| compound | symmetry | system | method | remark | formation energy E_f [eV] |
|---|---|---|---|---|---|
| Ga6AlAs6Sb | R3m | neutral Sb interstitial, 42-atom cell, from the pure elements | r2SCAN | doubtful: it includes the strain energy of another functional's geometry | 4.51 |
| monoclinic TaWMo2Se8 | Cm | neutral vacant Se site (site 8 of 8), 24-atom cell, from the pure elements | OFR2 | doubtful: it includes the strain energy of another functional's geometry | 2.83 |